DFT results

r²SCAN gives Pd₂Rh₃B₂ (C2/m, monoclinic) a magnetization M of 0.06 μ_B/atom.
r²SCAN+U gives V₄HgCl₈ (C2/m, monoclinic) a magnetization M of 0.00 μ_B/atom.
r²SCAN predicts that IrBa₂O₄ (I4₁/acd, tetragonal) has a magnetization M of 0.14 μ_B/atom.
r²SCAN gives CuVTi₂N (P4/mmm, tetragonal) a magnetization M of 0.00 μ_B/atom.
r²SCAN+U gives ULaCa₂O₆ (Pc, monoclinic) a magnetization M of 0.10 μ_B/atom.
r²SCAN+U gives K₃NiCO₇P (Pmmn, orthorhombic) a magnetization M of 0.00 μ_B/atom.
r²SCAN gives Cu₂Ni₅Co (I4/mmm, tetragonal) a magnetization M of 0.00 μ_B/atom.
r²SCAN predicts that BiCeOSe₂ (P4/nmm, tetragonal) has a magnetization M of 0.00 μ_B/atom.
r²SCAN predicts that ScHfNiIr (F-43m) has a magnetization M of 0.00 μ_B/atom.
r²SCAN+rVV10 predicts that Tl2UPuS4 (P2/m) has a magnetization M of 0.00 μ_B/atom.
r²SCAN predicts that RhPd₃Bi₂O₈ (P1̄, triclinic) has a magnetization M of 0.00 μ_B/atom.
r²SCAN predicts that Fe₂ScYGe₂C (Cm, monoclinic) has a magnetization M of 0.00 μ_B/atom.
r²SCAN+U+rVV10 predicts that Mn3Ga2Br8 (C2/m) has a magnetization M of 0.00 μ_B/atom.
r²SCAN+U+rVV10 gives NpMnI₆ (P3̄1m, trigonal) a magnetization M of 0.00 μ_B/atom.
r²SCAN+rVV10 predicts that UPaCaS₆ (P3̄1c, trigonal) has a magnetization M of 0.11 μ_B/atom.
r²SCAN gives RuMn₃ (Immm, orthorhombic) a magnetization M of 0.00 μ_B/atom.
r²SCAN predicts that Sn₃V₄Zr₂C₃ (C2/c, monoclinic) has a magnetization M of 0.00 μ_B/atom.
r²SCAN predicts that SrBi4Cu3O12 (Im-3) has a magnetization M of 0.00 μ_B/atom.
r²SCAN predicts that Ni8In (I4/mmm) has a magnetization M of 0.49 μ_B/atom.
r²SCAN+U gives ZnCuSi₄O₁₀ (P4/ncc, tetragonal) a magnetization M of 0.00 μ_B/atom.
r²SCAN predicts that ZnMnCr₂ (P4mm, tetragonal) has a magnetization M of 0.00 μ_B/atom.
r²SCAN+U predicts that CuCaTeO₅ (C2/c, monoclinic) has a magnetization M of 0.00 μ_B/atom.
r²SCAN predicts that Ni₄MnY₂P₃ (P4̄m2, tetragonal) has a magnetization M of 0.00 μ_B/atom.
r²SCAN predicts that Ce₅Ge₃C (Pm, monoclinic) has a magnetization M of 0.44 μ_B/atom.
r²SCAN+rVV10 gives C₇H₁₀CuN₂O₆ (P1̄, triclinic) a magnetization M of 0.00 μ_B/atom.
r²SCAN+rVV10 gives tolbachite (copper(II) chloride) a magnetization M of 0.00 μ_B/atom.
r²SCAN+rVV10 predicts that GaYbCsTe₃ (Cmcm, orthorhombic) has a magnetization M of 0.04 μ_B/atom.
r²SCAN+U gives NiPbLi₂O₄ (Imma, orthorhombic) a magnetization M of 0.00 μ_B/atom.
r²SCAN gives GaFe₅P (P4/mmm, tetragonal) a magnetization M of 0.00 μ_B/atom.
r²SCAN gives HfNp₃Rb₂O₁₂ (R3̄m, rhombohedral) a magnetization M of 0.00 μ_B/atom.
r²SCAN+rVV10 predicts that EuK₃P₂S₈ (P2₁, monoclinic) has a magnetization M of 0.43 μ_B/atom.
r²SCAN predicts that RuRhBa₂O₆ (C2/m, monoclinic) has a magnetization M of 0.00 μ_B/atom.